Q: What does HSE give for Mg₃Zr₂ (space group R3̄m) (biaxial ε∥ = +1%, (0001) plane)?
A: The density of states within about 0.2 eV of the Fermi level is 0.367 states/eV per atom, the energy relative to the unstrained cell is 2.120 meV/atom and the mean in-plane stress, positive in tension is 1.425 GPa.